Simulation summary

| crystal | space group | case | theory | result |
|---|---|---|---|---|
| WMoSi4 | C2/m | (100) surface, 11.8 Å film | DFT-PBE | N(E) within ~0.2 eV of EF 0.426 states/eV per atom |
| Cu3Au-type Pt3V(111) surface | - | slab thickness = 13.6 Å | DFT-PBE | N(E) within ~0.2 eV of EF 1.189 states/eV per atom; spin polarisation in the vicinity of the Fermi level 63.50 %; maximum local spin moment 1.408 μ_B |
| SnVS4 | P2/m, No. 10 | free-standing 2D crystal, layer count 2 | PBE+D3(BJ) | N(E) within ~0.2 eV of EF 0.375 states/eV per atom; spin polarisation in the vicinity of the Fermi level 70.82 %; maximum local spin moment 0.830 μ_B |
| MoNi3 | Pmmn | (100) surface, 6.3 Å film | DFT-r2SCAN | N(E) within ~0.2 eV of EF 0.950 states/eV per atom |